First-principles data

When potassium amidozincate (K2Zn(NH2)4) [P-1] is calculated with DFT (r2SCAN), the Fröhlich coupling constant α for electrons is 2.50, the electron polaron binding energy is 106 meV, the m*_pol (electron) is 0.73 m0, the hole Fröhlich parameter αh is 5.42, the hole polaron binding energy is 238 meV and the effective longitudinal optical phonon frequency is 41 meV. We ran DFT (r2SCAN) on Ba3La4O9 [R3] and found that its Fröhlich coupling constant α for electrons is 3.05, its electron polaron binding energy is 159 meV, its m*_pol (electron) is 1.3 m0 and its effective longitudinal optical phonon frequency is 50 meV. When Mg4P6N12Te [I-43m] is calculated with DFT (r2SCAN), the Fröhlich coupling constant α for electrons is 1.09, the electron polaron binding energy is 101 meV, the m*_pol (electron) is 0.53 m0, the hole Fröhlich parameter αh is 2.32, the hole polaron binding energy is 218 meV and the m* (hole polaron) is 3.3 m0. When Ca3P3N7 [P2/c] is calculated with DFT (r2SCAN), the Fröhlich coupling constant α for electrons is 3.31, the electron polaron binding energy is 200 meV, the m*_pol (electron) is 2.8 m0, the hole Fröhlich parameter αh is 4.20, the hole polaron binding energy is 255 meV and the effective longitudinal optical phonon frequency is 58 meV.